First-principles data

Q: What does DD-r²SCAN give for Cd on the Zr site in monoclinic zirconia (P2_1/c) (N↑ − N↓ equivalent to 1 μB at q = -1 and 0 μB at q = -2) (remark: one charge is never the lowest (negative U); the carrier changes its orbital on the way; the host also self-traps holes; such barriers missed their lab check, and real ones can be far lower)?
A: The non-radiative hole-capture barrier by Marcus theory, starting from charge state -2 is 0.01 eV.